Simulation summary

With LDA, we obtain for Hf2TaS2Se4 (P3m1) (+1.6% uniaxial strain along [0001]) an average DOS within approximately ±0.2 eV of the Fermi level of 0.311 states/eV per atom.

With MS2, we obtain for LiSc4Ir2 (R-3m) (remark: doubtful: it includes the strain energy of another functional's geometry) a ΔE_f of -0.61 eV atom⁻¹.

Calculations on ScGaGe (Cmcm) with HSE06 yield a ΔE_f of -0.58 eV atom⁻¹.

With r2SCAN, we obtain for strontium magnesium iron oxide (Sr3MgFe2O9) (P-3m1) (-4.5% biaxial strain in the (0001) plane) an electron effective mass of 0.61 m₀.

With vdW-DF-cx, we obtain for barium lead iodide (BaPbI) (R-3m) a wavenumber of the lowest-lying optical phonon at the Brillouin zone centre (negative if imaginary) of 38.60 cm⁻¹.

With SOGGA, we obtain for thortveitite-type Mg2As2O7 (C2/m) a computed direct band gap of 3.413 eV.

Calculations on Na3BrI2 (Cm) with PBEsol yield a unit cell dimension a of 8.360 Å, a unit-cell edge length b of 14.68 Å, a length of lattice vector c of 4.861 Å, a density of 2.755 g cm⁻³ and an average nearest-neighbor distance of 2.901 Å.

With PET-OMat-S (machine-learned potential), we obtain for Ni2Co7 intermetallic (Immm) a cell volume per atom of 10.8 Å³/atom.

With MACE-MPA-0+D3(BJ) (machine-learned potential), we obtain for SrNiTeO6 (P312) a cell volume per atom of 13.3 Å³/atom.

Calculations on Cr2VNb2N5 (P1) (P1 order) with GAM (remark: doubtful: it includes the strain energy of another functional's geometry) yield a ΔE vs. C2/m order of 24.14 meV atom⁻¹.

With HLE17, we obtain for CaF2 (Pnma) (remark: doubtful) a reciprocal of the direction-averaged inverse hole effective mass of 2.966 m₀.

Calculations on sodium beryllium zinc phosphide (NaBe2Zn2P3) (R-3m) (R-3m order with 100% unlike pairs) with PBE0-1/3 yield an optical transition energy (median) of 6.437 eV.

With LDA (VWN), we obtain for UPd2Si2 (I4/mmm) (+2.4% biaxial strain in the (001) plane) a net magnetization of 0.00 μ_B/atom.

With r2SCAN, we obtain for ordered In0.75Al0.25P0.75As0.25 (Cm) (+2.4% biaxial strain in the (010) plane) a computed band-gap energy of 0.98 eV.

Experiment gives ZrO2 (tetragonal, P42/nmc) a smallest direct gap of 5.87 eV (film, nanostructure, 5 nm layers in Al2O3 nanolaminate, Al2O3 absorption subtracted, optical transmission and reflection). With GLLB-SC, we obtain for t-ZrO2 (+2.25% shear strain between [001] and [110]) a computed direct band gap of 7.324 eV.

Calculations on Na6CdSn2 (C2/m) (at 4 GPa) with r2SCAN yield a maximum first-shell bond length around sodium of 3.751 Å and a relative change in volume ΔV/V_0 of -15.21 %.